DFT results

one F atom replacing one Si atom 5.6 Å under the Si-terminated (021) face of ZrSi2, axes c < a < b
functional: rev-vdW-DF2
height of F above the clean surface's top atoms: -5.38 Å
displacement of F from the lattice site: 0.59 Å
distance from F to the nearest Zr: 2.26 Å
Bader charge of F: -0.84 e
largest displacement of a host atom: 0.34 Å